Calculated properties

According to RPBE, perfect-lattice fcc Cu (pulled normal to (22-1) at 0 K with the lateral lattice held and no shear, in its smallest cell, which allows no slip, tension positive) has a normal stress at 18% strain of 16.9 GPa, a normal stress at 21% strain of 17.3 GPa, a normal stress at 24% strain of 17.5 GPa, a normal stress at 24.75% strain of 17.5 GPa, a normal stress at 25.5% strain of 17.5 GPa and a normal stress at 27% strain of 17.4 GPa.